Calculated properties

r2SCAN+rVV10 run on CsGa(SeO4)2 [C2/m] finished: volumetric mass density = 4.30 g/cm³, energy relative to the most stable decomposition products = -45 meV/atom, E_coh = 3.95 eV atom⁻¹
DFT-r2SCAN run on CsTh2Te3(01-12) [P-3m1] finished: γ_surf = 0.36 J/m²
r2SCAN+rVV10 run on Zn3InAl5Se12 [C2] finished: compression modulus = 45 GPa
DFT-r2SCAN run on KSc17Se25 [P1] finished: formation energy = -1.91 eV atom⁻¹
DFT-r2SCAN run on Ta4CN3 [P63/mmc] finished: formation energy = -1.14 eV atom⁻¹
r2SCANh run on CuMg31Ti7NbN32 [P1] finished: formation energy = -1.14 eV atom⁻¹
DFT-r2SCAN run on KPd4Se2Cl4 [P-42m] finished: volumetric mass density = 4.76 g/cm³, energy relative to the most stable decomposition products = 12 meV/atom, E_coh = 3.33 eV atom⁻¹, electronic DOS g(E_F) = 0.22 per eV per atom
DFT-r2SCAN run on TbNiSiH2 [P63/mmc], (0001) surface, no spin finished: γ_surf = 1.74 J/m²